Formula	Case	Functional	Remark	Computed mean energy of the majority-spin Mo d level in the gap above the valence band edge [eV]	Computed bottom edge of the Mo d level (majority spin) in the gap relative to the VBM [eV]	Computed upper edge of the majority-spin Mo d in-gap level relative to the VBM [eV]	Occupancy of the majority-spin in-gap Mo d level [%]	Mo weight of the majority-spin Mo d level in the band gap [%]
Mo_Sn-doped Zn2SnO4 (P4122) at 6.25% Sn-site occupancy, 7.7×10²⁰ cm⁻³	non-SOC calculation, ordered array of neutral impurities, host at its undoped r2SCAN lattice constants	r2SCAN meta-GGA	not checked against measurements	1.77	1.68	1.86	100	73
Mo_Zn-doped Zn2SnO4 (P4122) at 3.12% Zn-site occupancy, 7.7×10²⁰ cm⁻³	neutral dopant in a periodic supercell, site coordinated by 6 O, undoped r2SCAN lattice parameters, without SOC	TASK on r2SCAN geometries	not checked against measurements	1.78	1.60	1.91	100	78